tetragonal KHgF (P4/nmm)
functional: r²SCAN+rVV10
mean net atomic charge of K from Bader analysis: 0.86 e
mean net atomic charge of Hg from Bader analysis: 0.00 e
mean net atomic charge of F from Bader analysis: -0.86 e

Tl3Y2BiSe6 (C2/m)
functional: r²SCAN+rVV10
mean net atomic charge of Tl from Bader analysis: 0.57 e
mean net atomic charge of Y from Bader analysis: 1.95 e
mean net atomic charge of Bi from Bader analysis: 1.17 e
mean net atomic charge of Se from Bader analysis: -1.13 e

monoclinic C2H3MnN9O (P21/c)
functional: r²SCAN+rVV10
mean net atomic charge of Mn from Bader analysis: 1.54 e
mean net atomic charge of C from Bader analysis: 1.61 e
mean net atomic charge of O from Bader analysis: -1.27 e
mean net atomic charge of N from Bader analysis: -0.59 e
mean net atomic charge of H from Bader analysis: 0.59 e

monoclinic CsK2IBr4 (C2/c)
functional: r²SCAN+rVV10
mean net atomic charge of Cs from Bader analysis: 0.85 e
mean net atomic charge of K from Bader analysis: 0.85 e
mean net atomic charge of I from Bader analysis: 0.19 e
mean net atomic charge of Br from Bader analysis: -0.68 e

trigonal KSnVCl6 (P312)
functional: r²SCAN+U+rVV10
mean net atomic charge of K from Bader analysis: 0.87 e
mean net atomic charge of Sn from Bader analysis: 1.38 e
mean net atomic charge of V from Bader analysis: 1.78 e
mean net atomic charge of Cl from Bader analysis: -0.67 e

Zr3Co2Pd (P4/mmm)
functional: r2SCAN
mean net atomic charge of Zr from Bader analysis: 1.37 e
mean net atomic charge of Co from Bader analysis: -1.33 e
mean net atomic charge of Pd from Bader analysis: -1.46 e

Sr2IrBiN (P4/mmm)
functional: r²SCAN+rVV10
mean net atomic charge of Sr from Bader analysis: 1.40 e
mean net atomic charge of Ir from Bader analysis: -0.22 e
mean net atomic charge of Bi from Bader analysis: -1.30 e
mean net atomic charge of N from Bader analysis: -1.29 e

tetragonal Ba2MgZn3Si4 (P-4m2)
functional: r2SCAN
mean net atomic charge of Ba from Bader analysis: 1.21 e
mean net atomic charge of Mg from Bader analysis: 1.54 e
mean net atomic charge of Zn from Bader analysis: 0.00 e
mean net atomic charge of Si from Bader analysis: -0.99 e

cubic YScCuIn (F-43m)
functional: r2SCAN
mean net atomic charge of Y from Bader analysis: 1.53 e
mean net atomic charge of Sc from Bader analysis: 1.45 e
mean net atomic charge of Cu from Bader analysis: -1.21 e
mean net atomic charge of In from Bader analysis: -1.77 e

monoclinic SrYb4Si5O17 (P21/m)
functional: r2SCAN
mean net atomic charge of Sr from Bader analysis: 1.70 e
mean net atomic charge of Yb from Bader analysis: 2.23 e
mean net atomic charge of Si from Bader analysis: 3.32 e
mean net atomic charge of O from Bader analysis: -1.60 e

orthorhombic NaSrPO4 (Pnma)
functional: r2SCAN
mean net atomic charge of Na from Bader analysis: 0.91 e
mean net atomic charge of Sr from Bader analysis: 1.67 e
mean net atomic charge of P from Bader analysis: 3.86 e
mean net atomic charge of O from Bader analysis: -1.61 e

orthorhombic Hf3Rh5 (Cmmm)
functional: r2SCAN
mean net atomic charge of Hf from Bader analysis: 1.71 e
mean net atomic charge of Rh from Bader analysis: -1.03 e

monoclinic YSc2ZrS4 (P2/m)
functional: r2SCAN
mean net atomic charge of Y from Bader analysis: 1.73 e
mean net atomic charge of Sc from Bader analysis: 1.63 e
mean net atomic charge of Zr from Bader analysis: 1.61 e
mean net atomic charge of S from Bader analysis: -1.65 e

Y4C7 (P21/c)
functional: r2SCAN
mean net atomic charge of Y from Bader analysis: 1.93 e
mean net atomic charge of C from Bader analysis: -1.10 e

cubic KPu4Cl12 (Im-3)
functional: r²SCAN+U
mean net atomic charge of K from Bader analysis: 0.90 e
mean net atomic charge of Pu from Bader analysis: 1.98 e
mean net atomic charge of Cl from Bader analysis: -0.74 e

tetragonal Ti3FeRu4 (P4/mmm)
functional: r2SCAN
mean net atomic charge of Ti from Bader analysis: 1.45 e
mean net atomic charge of Fe from Bader analysis: 0.52 e
mean net atomic charge of Ru from Bader analysis: -1.22 e